Computed values

According to r²SCAN with independent particles and G0W0's gap, at 315 nm, niobium oxyphosphate (Imm2, orthorhombic) has a birefringence at 315 nm (if below the direct band gap) of 0.135 and a n at 315 nm (for ħω < direct Eg) of 2.04.
According to r²SCAN with independent particles and G0W0's gap, at 315 nm, lanthanum oxysulfide (Amm2, orthorhombic) has a birefringence at 315 nm (if below the direct band gap) of 0.114 and a n at 315 nm (for ħω < direct Eg) of 2.30.
At the r²SCAN with independent particles and G0W0's gap, at 315 nm level, LaOS (C2/m) shows a birefringence at 315 nm (if below the direct band gap) of 0.310 and a n at 315 nm (for ħω < direct Eg) of 2.45.